Computed values

La-Rh-Pd-Zn compound La2RhPdZn (P21/m) by r2SCAN => electric field gradient Vzz at Rh -16.8 ×10²¹ V/m², EFG asymmetry (Rh) 0.48, electric field gradient Vzz at Pd -8.97 ×10²¹ V/m², EFG asymmetry (Pd) 0.87, magnitude of the Pd quadrupole coupling constant 143 MHz, maximum palladium nuclear quadrupole resonance (NQR) frequency 38.7 MHz
C6H6CoN8O4 (C2/c) by r2SCAN+rVV10 => electric field gradient Vzz at Co -16.2 ×10²¹ V/m², EFG asymmetry (Co) 0.35, magnitude of the Co quadrupole coupling constant 165 MHz, maximum cobalt nuclear quadrupole resonance (NQR) frequency 34.8 MHz
indium gallium vanadium oxide In2GaVO6 (R3) by r2SCAN+U => electric field gradient Vzz at Ga 1.47 ×10²¹ V/m², EFG asymmetry (Ga) 0.00, magnitude of the Ga quadrupole coupling constant 6.09 MHz, maximum gallium nuclear quadrupole resonance (NQR) frequency 3.05 MHz, electric field gradient Vzz at V 8.43 ×10²¹ V/m², EFG asymmetry (V) 0.01
sodium lithium barium nitride Na14LiBa14N6 (Fm-3m) by r2SCAN => electric field gradient Vzz at Li 0.00 ×10²¹ V/m², electric field gradient Vzz at N -0.58 ×10²¹ V/m², EFG asymmetry (N) 0.00, magnitude of the N quadrupole coupling constant 0.288 MHz, maximum nitrogen nuclear quadrupole resonance (NQR) frequency 0.216 MHz
Ba3GeO (Imma) by r2SCAN+rVV10 => electric field gradient Vzz at Ge 0.59 ×10²¹ V/m², EFG asymmetry (Ge) 0.06, magnitude of the Ge quadrupole coupling constant 2.79 MHz, maximum germanium nuclear quadrupole resonance (NQR) frequency 0.465 MHz, electric field gradient Vzz at O 0.73 ×10²¹ V/m², EFG asymmetry (O) 0.46
vanadium copper antimonide V2CuSb3 (P-4m2) by r2SCAN => electric field gradient Vzz at V -3.15 ×10²¹ V/m², EFG asymmetry (V) 0.46, magnitude of the V quadrupole coupling constant 3.97 MHz, maximum vanadium nuclear quadrupole resonance (NQR) frequency 0.831 MHz, electric field gradient Vzz at Cu 0.24 ×10²¹ V/m², EFG asymmetry (Cu) 0.00
hexagonal YPO4 (P6222) by r2SCAN => electric field gradient Vzz at Y -10.0 ×10²¹ V/m², EFG asymmetry (Y) 0.37, electric field gradient Vzz at P -0.55 ×10²¹ V/m², EFG asymmetry (P) 0.53, electric field gradient Vzz at O 7.39 ×10²¹ V/m², EFG asymmetry (O) 0.36
Na3VO4·3H2O (R3) by r2SCAN => electric field gradient Vzz at Na -0.81 ×10²¹ V/m², EFG asymmetry (Na) 0.14, magnitude of the Na quadrupole coupling constant 2.04 MHz, maximum sodium nuclear quadrupole resonance (NQR) frequency 1.02 MHz, electric field gradient Vzz at V -2.97 ×10²¹ V/m², EFG asymmetry (V) 0.00
Y2Ti2Ge2C (I4/mmm) by r2SCAN => electric field gradient Vzz at Ge -0.71 ×10²¹ V/m², EFG asymmetry (Ge) 0.00, magnitude of the Ge quadrupole coupling constant 3.35 MHz, maximum germanium nuclear quadrupole resonance (NQR) frequency 0.559 MHz, electric field gradient Vzz at C 1.34 ×10²¹ V/m², EFG asymmetry (C) 0.00
calcium iridium phosphide CaIr2P (I41/amd) by r2SCAN => electric field gradient Vzz at Ca -1.30 ×10²¹ V/m², EFG asymmetry (Ca) 0.44, magnitude of the Ca quadrupole coupling constant 1.28 MHz, maximum calcium nuclear quadrupole resonance (NQR) frequency 0.270 MHz, electric field gradient Vzz at P -4.98 ×10²¹ V/m², EFG asymmetry (P) 0.19
K2FeF5·H2O (C2/c) by r2SCAN+U => electric field gradient Vzz at K -1.42 ×10²¹ V/m², EFG asymmetry (K) 0.73, magnitude of the K quadrupole coupling constant 2.07 MHz, maximum potassium nuclear quadrupole resonance (NQR) frequency 1.12 MHz, electric field gradient Vzz at Fe -2.44 ×10²¹ V/m², EFG asymmetry (Fe) 0.40
Ba-Bi compound Ba2Bi3 (Immm) by r2SCAN+rVV10 => electric field gradient Vzz at Ba 3.01 ×10²¹ V/m², EFG asymmetry (Ba) 0.23, magnitude of the Ba quadrupole coupling constant 17.2 MHz, maximum barium nuclear quadrupole resonance (NQR) frequency 8.68 MHz